Simulation summary

Crystal; Space group; System; Method; Remark; Result
Nb₃Cu₂; I4/mmm; Nb-site Hf (HfNb) (next to 2 Cu and 12 Nb), 1 in 15; AM05; doubtful: it includes the strain energy of another functional's geometry; substitutional energy 0.48 eV
TaNi₆Cu₅; P2/m; -; PBEsol; -; lowest optical-branch frequency at the BZ center (negative for an imaginary mode) 81.22 1/cm
xifengite (Fe₅Si₃); -; Fe-site Cu (CuFe) (8-fold site), 1 in 20; PBEsol+DMFT; -; "largest long-lived d-shell local moment in the paramagnetic state 1.066 Bohr magnetons; largest instantaneous d-shell moment m_inst 1.986 Bohr magnetons"
In2Al6AsPSb6; Cm; -; SevenNet-0 (machine-learned potential); -; bulk modulus B_0 50 GPa
K3Cu2F7; I4/mmm; neutral K vacancy (12-fold site), 24-atom cell; r2SCAN; -; "average DOS within approximately ±0.4 eV of the Fermi level 0.141 states/eV per atom; spin polarisation in the vicinity of the Fermi level -97.93 %; net magnetic moment of the simulation cell (spin only) 5 Bohr magnetons; largest on-site spin moment 0.927 Bohr magnetons"
Sc6Ag5Bi; C2/m; Lu substituting for Sc (next to 6 Ag, 2 Bi and 6 Sc), 1 in 12; r2SCAN; -; average DOS within approximately ±0.4 eV of the Fermi level 0.856 states/eV per atom
CdZn2O3; Cc; N substituting for O (site 1 of 3), 1 in 18; PBEsol; -; "net magnetic moment of the simulation cell (spin only) 1 Bohr magnetons; largest on-site spin moment 0.332 Bohr magnetons"
Mg₃Pt₂PdGa₃; P31m; neutral Ga-on-Pt antisite (GaPt), 27-atom cell, from the pure elements; r2SCAN; -; E_form 1.73 eV